First-principles data

HgK4As2 [R-3m, No. 166] | DFT-PBEsol (remark: without LO-TO splitting) | highest zone-center phonon: 229 cm-1